First-principles data

With harmonic transition-state theory on optB88-vdW//rev-vdW-DF2, we obtain for the Langmuir–Hinshelwood step acac(a) + NH3(a) → Hacac(a) + NH2(a) over Mo(321) (Hacac: acetylacetone (enol), acac: acetylacetonate) (remark: the same calculation in rev-vdW-DF2 missed its lab check on barriers) a log10 of the forward rate constant in s⁻¹ (200 °C, per site at unit coverages) of 3.4, a log10 of the forward rate constant in s⁻¹ (300 °C, per site at unit coverages) of 4.8, a log10 of the forward rate constant in s⁻¹ (400 °C, per site at unit coverages) of 5.9 and a log10 of the backward rate constant in s⁻¹ (300 °C, per site at unit coverages) of 4.7.

With harmonic transition-state theory on RPBE//rev-vdW-DF2, we obtain for CHCHCHCC* dissociation to CCHCHCC* + H* at the (10-11) surface of ruthenium a log10 of the forward rate constant in s⁻¹ (200 °C) of 9.4, a log10 of the forward rate constant in s⁻¹ (300 °C) of 10.1, a log10 of the forward rate constant in s⁻¹ (400 °C) of 10.6 and a log10 of the backward rate constant in s⁻¹ (300 °C, per site at unit coverages) of 5.4.